crystal, case, method, remark, result
α-cristobalite SiO2(101) with 4.9 single silanols per nm², "C atom (in C7H9Mn; bonded to 3 C and Mn) of the adsorbed product of the step O-H* + Mn(EtCp)2 → O-Mn(EtCp)* + EtCpH, coverage 0.61 per nm²", PBEsol ΔSCF on r²SCAN+rVV10 geometries, not checked against measurements; the free molecule's spin state is unsure; the product may have lower forms, E_B(C 1s) − E_B(C 1s of C bonded to 4 H in gas-phase CH4) -1.13 eV
Ir(111) with a quarter monolayer of O adsorbed at fcc hollows in a (2×2) pattern, "C atom (bonded to 3 F, and to O of the surface) of intact adsorbed CF3, coverage 0.98 × 10¹⁴ cm⁻²", PBEsol ΔSCF on r²SCAN+rVV10 geometries, not checked against measurements; a bond of the surface opens, XPS chemical shift of C 1s vs. C bonded to 4 H in CH4(g) (adsorbate-free surface work function added) 6.00 eV